With r²SCAN+rVV10, we obtain for an F atom (in a molecule with no bond to the surface; bonded to C; one of 3 alike) of intact adsorbed CF3COOH on TMS-functionalized α-cristobalite SiO2(101) with 2.4 O-TMS and 2.4 OH per nm² (areal coverage of 0.61 per square nanometer) (remark: one of several forms of this termination; at best metastable, as a reacted form is lower) a bond distance R(F–C) of 1.34 Å and a height z (z = 0 at the top heavy atom of the adsorbate-free surface) of 1.3 Å.

Calculations on an F atom (in C5HF6O2, which has no bond to the surface; bonded to C; one of 6 alike) of reacted hexafluoroacetylacetone (enol) (split into C5HF6O2 (with no bond to the surface) and H (on O)) on GaN(0001) with OH (θ = 3/4) and H2O (θ = 1/4) coadsorbed on separate top-layer Ga atoms (areal coverage of 0.95 per square nanometer) with r²SCAN+rVV10 (remark: the slab has an unscreened polarization field; the surface is metastable, as it has a lower form; other products may be lower) yield a bond distance R(F–C) of 1.34 Å and a height z (z = 0 at the top heavy atom of the adsorbate-free surface) of 3.3 Å.